Simulation summary

At the r2SCAN meta-GGA level, Na2RhTeO6 (R3) shows a formation energy from the elements of -1.37 eV atom⁻¹.
At the r2SCAN meta-GGA level, AlMnSc2 (P4/mmm, #123) shows an electric field gradient V_zz at Sc of -0.35 ×10²¹ V/m², a quadrupole asymmetry parameter for scandium of 0.00, a magnitude of C_Q(Sc) of 1.84 MHz, a highest zero-field quadrupole resonance frequency of the Sc nuclei of 0.394 MHz, an electric field gradient V_zz at Mn of 1.47 ×10²¹ V/m² and a quadrupole asymmetry parameter for manganese of 0.00.